DFT results

## amorphous InGaZnO4 of low density (4.75 g/cm³), In atom (neighbours O at 2.12, 2.13, 2.16, 2.22 and 2.54 Å; H at 2.03 Å; nearest metal Zn at 3.00 Å; 2.03 Å from the defect) at an O vacancy holding one H (charge +1; as H on metal; the missing O was bonded to 3 In; nearest metals In at 2.0 Å, In at 2.2 Å, In at 2.3 Å, Ga at 3.2 Å and Zn at 3.6 Å)
r²SCAN ΔSCF results
remark: not checked against measurements; a learned potential made the glass; without the cell's charged background, about 0.2 eV higher per unit of positive charge
core-level In 3d binding-energy shift (relative to its element's mean in the defect-free film): 0.46 eV

## heavily doped Ge (Fd-3m) with Sb substituting for 1.85% of the host atoms (8.1×10²⁰ cm⁻³), periodic arrangement of neutral dopant atoms, undoped bulk r2SCAN cell dimensions, without spin-orbit coupling, E_CBM evaluated at L
DFT-r2SCAN results
remark: not checked against measurements
Fermi level above the conduction band edge (undoped host with as many electrons in rigid bands): 0.436 eV
density of states at the Fermi level (undoped host with as many electrons in rigid bands): 5e+21 per eV per cm³